Calculated properties

According to r2SCAN meta-GGA, GaIn6N7 [R3] (+1.2% uniaxial strain parallel to [1-100]) has a V/N of 15.0 Å3/atom. At the DFT-LDA level, Ti6C [P-31m] shows a near-Fermi-level density of states (DOS, window half-width ≈ 0.2 eV) of 0.989 states/eV per atom. According to HSE06 hybrid DFT, Co2AlGa2 [P-3m1] has a lowest optical phonon frequency at Γ (imaginary shown as negative) of 158.9 cm^-1. At the BEEF-vdW level, CdMgSe4Zn2 [I-42m] shows an electron effective mass of 0.12 m_e. According to r2SCAN meta-GGA, Cd5S4Te [I-4] has a directional harmonic mean hole mass ⟨1/mh*⟩⁻¹ of 0.339 m_e. According to DFT (PBEsol), Co3RuTa2 [R-3m] has an E_form of -0.21 eV per atom. According to sX-LDA, AsGaIn4Sb4 [I-4m2] has a calculated bandgap of 0.00 eV. At the HSE06 hybrid DFT level, monoclinic Cu2GeS3 [Cc] (-3% biaxial strain in the (100) plane) shows a maximum distance from Ge to its first-shell neighbors of 2.295 Å. According to HSE06 hybrid DFT, MoZn5 [P-62m] has a bulk modulus B of 106 GPa. At the r²SCAN+rVV10 level, Ag7In [Fm-3m] (remark: doubtful: the k-mesh, or the interpolation on it, may be too coarse) shows a near-Fermi-level density of states (DOS, window half-width ≈ 0.2 eV) of 0.189 states/eV per atom. According to HSE06+D3, AlGaTe2 [Cm] (remark: doubtful) has an electron effective mass of 0.28 m_e. According to HSE06+D3(BJ), NbPt2SSe5 [P3m1] has a near-Fermi-level density of states (DOS, window half-width ≈ 0.2 eV) of 0.205 states/eV per atom. According to r2SCAN meta-GGA, AlMn4Ti [F-43m] (-4.5% (111) biaxial strain) (remark: doubtful: two programs disagree under PBEsol) has a real part of the complex refractive index at 589 nm of 3.615, an Im(ñ) at 589 nm of 4.841 and an Im(ñ) at 193 nm of 2.606. According to PET-OMat-S (machine-learned potential), MgMnPd6 [I4mm] has a G_VRH of 43.49 GPa, an E_Hill of 117.4 GPa, an elastic stiffness constant C11 of 159.4 GPa, an elastic stiffness constant C12 of 112.3 GPa, an elastic stiffness constant C13 of 118.5 GPa and an elastic stiffness constant C33 of 156.9 GPa. According to PET-MAD-S 1.6 (machine-learned potential), MoCu8 [I4/mmm] has an E_form of 0.18 eV per atom. According to r2SCAN meta-GGA, Nb3Si2 [P4/mbm] has a V/N of 15.9 Å3/atom. At the DFT-LDA level, PtRu2Ti [P2_1/m] shows a near-Fermi-level density of states (DOS, window half-width ≈ 0.2 eV) of 0.991 states/eV per atom. According to DFT (PBEsol), NiAs-type BaO [P6_3/mmc] (at 4 GPa) has a V/N of 19.3 Å3/atom. At the MACE-MPA-0 (machine-learned potential) level, FeMn6Pt2 [C2/m] (remark: not the ground state) shows a V/N of 12.8 Å3/atom. At the DFT (PBEsol) level, S3Se4SnZn6 [Cm] shows an average distance from the Zn site to its 6 nearest neighbors of 2.773 Å. According to MS0, Al2CrGe2Nb3 [P3m1] (remark: not the ground state; doubtful) has a V/N of 16.6 Å3/atom. According to rSCAN, Hf3In2 [R-3m] (at 1 GPa) has a V/N of 21.4 Å3/atom. According to r²SCAN+D3(BJ), C9H8INO2S [P-1] (at 1.5 GPa) has a maximum distance from H to its first-shell neighbors of 1.092 Å and a volumetric change of -9.391 %. According to r²SCAN+D3(BJ), C14H4Se12 [P2_1] has a V/N of 17.9 Å3/atom. At the EAM (force field) level, Mo2NiPt [Pmm2] (at 2 GPa) shows a V/N of 14.6 Å3/atom. At the HISS level, Cu3Au-type InNi3 (under +5.4% shear between [110] and [001]) (remark: doubtful) shows an E_strained − E_unstrained of -192.3 meV atom⁻¹ and a shear stress τ of 5.333 GPa. According to DFT-LDA, Sr2GeO4 [Fddd] has a calculated bandgap of 3.36 eV. At the DFT (PBEsol) level, hcp La shows a Fermi-surface average of vF of 3.553 10⁵ m/s, a G_VRH of 12.91 GPa, an E_Hill of 33.34 GPa, an elastic stiffness constant C11 of 47.34 GPa, an elastic stiffness constant C12 of 10.03 GPa and an elastic stiffness constant C13 of 18.98 GPa. As measured, La (dhcp, P63/mmc) has a shear modulus of 14.9 GPa and a Young's modulus of 38 GPa. According to HSE06 hybrid DFT, SrMoNO2 [P4/mmm] has a near-Fermi-level density of states (DOS, window half-width ≈ 0.2 eV) of 0.162 states/eV per atom. At the GFN1-xTB (tight binding) level, MoNbSe6W [P3m1] (remark: doubtful: it relaxed to a cell whose proportions differ from the given one's by over 8%) shows an elastic stiffness constant C33 of 97.06 GPa, an elastic stiffness constant C44 of 11.82 GPa and a Hill-averaged Poisson ratio of 0.281. At the DFT (PBEsol) level, LaLiCu2Ni2 [P-3m1] (+2% biaxial strain in the (10-10) plane, other dimensions held) shows a near-Fermi-level density of states (DOS, window half-width ≈ 0.2 eV) of 0.541 states/eV per atom, an E_strained − E_unstrained of 6.073 meV atom⁻¹ and an average in-plane normal stress (+ tensile, − compressive) of 3.168 GPa. According to DFT (PBEsol), CrP4V3 [Pm] has a near-Fermi-level density of states (DOS, window half-width ≈ 0.2 eV) of 0.561 states/eV per atom.